1. strontium orthostannate (P42/ncm, #138), +1% uniaxial strain along [001], other dimensions held: PET-OMAD-S+D3(BJ) (machine-learned potential) energy relative to the unstrained cell 0.960 meV/atom, uniaxial stress, positive in tension 2.108 GPa